{"formula": "InGa4P5", "sg": "I-4m2", "xc": "PET-OMat-S (machine-learned potential)", "formation energy from the elements [eV per atom]": -0.37}
{"formula": "CuMn2S4", "sg": "Fd-3m", "xc": "GAM", "remark": "doubtful: it includes the strain energy of another functional's geometry", "formation energy from the elements [eV per atom]": -0.19}
{"formula": "monoclinic PbSbO₂I", "sg": "P2₁/m, no. 11", "xc": "HSE06", "remark": "doubtful: it includes the strain energy of another functional's geometry", "formation energy from the elements [eV per atom]": -1.11}
{"formula": "tetragonal WMnNi₂", "sg": "I4/mmm, no. 139", "xc": "r2SCAN", "remark": "doubtful: it includes the strain energy of another functional's geometry", "formation energy from the elements [eV per atom]": 0.02}